| Crystal | System | Functional | Remark | Bader net atomic charge on the reacting O atom, transition state [e] | Bader net atomic charge on the reacting H atom, transition state [e] |
|---|---|---|---|---|---|
| amorphous SiO<sub>2</sub> with 4.1 OH groups per square nanometer | reaction O-H* + Si2H6 → O-SiH3* + SiH4 (first ligand exchange), lateral cell area of 1.45 nm² | r²SCAN+rVV10 | one patch of a glass that a learned potential made | -1.55 | 0.53 |